| crystal | symmetry | case | theory | remark | result |
|---|---|---|---|---|---|
| HfZrO4 | P-4m2, #115 | +2.25% shear deformation between [110] and [001] | DFT-PBE | - | average nearest-neighbour interatomic distance 2.065 Å; shortest Hf–neighbor distance in the first coordination shell 2.058 Å; longest Hf–neighbour distance in the first coordination sphere 2.075 Å |
| HfS2 | - | sheet, +1% uniaxial strain along a shortest lattice vector | DFT-PBE | - | average nearest-neighbour interatomic distance 2.553 Å; thickness between the outermost atoms 2.877 Å; shortest Hf–neighbor distance in the first coordination shell 2.553 Å; longest Hf–neighbour distance in the first coordination sphere 2.562 Å; resulting in-plane strain in the transverse direction -0.187 % |
| TiTaAl2 | Amm2, #38 | +2% biaxial strain parallel to (010), zero out-of-plane strain | DFT-PBEsol | - | average nearest-neighbour interatomic distance 2.797 Å; shortest Al–neighbor distance in the first coordination shell 2.791 Å; longest Al–neighbour distance in the first coordination sphere 2.921 Å |
| NbCr3C4 | Pmmm, #47 | in the VCr3C4 lattice | DFT-PBE | - | average nearest-neighbour interatomic distance 2.009 Å; mean distance d_avg of the 6 nearest atoms from the Nb site 2.104 Å |
| Ag2ZnSnS4 | I-42m | +5.4% shear strain between [110] and [001] | DFT-PBE | - | average nearest-neighbour interatomic distance 2.434 Å; shortest Sn–neighbor distance in the first coordination shell 2.448 Å; longest Sn–neighbour distance in the first coordination sphere 2.468 Å |
| GeSc2S2Te2 | - | sheet, +2% biaxial strain in its plane | DFT-PBEsol | - | average nearest-neighbour interatomic distance 2.662 Å; thickness between the outermost atoms 9.729 Å; shortest Te–neighbor distance in the first coordination shell 2.719 Å; longest Te–neighbour distance in the first coordination sphere 3.182 Å |
| InSb | F-43m | on the lattice of GaSb | DFT-PBEsol | - | average nearest-neighbour interatomic distance 2.646 Å; mean distance d_avg of the 4 nearest atoms from the In site 2.646 Å |
| MoW3 | P2/m, #10 | in the TaW3 lattice | DFT-PBE | - | average nearest-neighbour interatomic distance 2.776 Å; mean distance d_avg of the 8 nearest atoms from the Mo site 2.781 Å |
| SrCaHf2O6 | Imm2, #44 | - | DFT-r2SCAN | doubtful | average nearest-neighbour interatomic distance 2.136 Å; cell parameter a 5.744 Å; b 8.028 Å; mean distance d_avg of the 6 nearest atoms from the Hf site 2.071 Å |
| Zr2SnHfO8 | I-42m, #121 | in the Zr2SnGeO8 lattice | DFT-PBE | - | average nearest-neighbour interatomic distance 2.034 Å; mean distance d_avg of the 4 nearest atoms from the Hf site 2.130 Å |
| Pt3PdSi2 | Amm2, #38 | +2% biaxial strain parallel to (010), zero out-of-plane strain | DFT-PBEsol | - | average nearest-neighbour interatomic distance 2.443 Å; shortest Pd–neighbor distance in the first coordination shell 2.532 Å; longest Pd–neighbour distance in the first coordination sphere 2.913 Å |
| FeNiB2 | Amm2, #38 | -1.5% biaxial strain parallel to (001), zero out-of-plane strain | DFT-PBEsol | - | average nearest-neighbour interatomic distance 1.941 Å; shortest Fe–neighbor distance in the first coordination shell 2.085 Å; longest Fe–neighbour distance in the first coordination sphere 2.097 Å |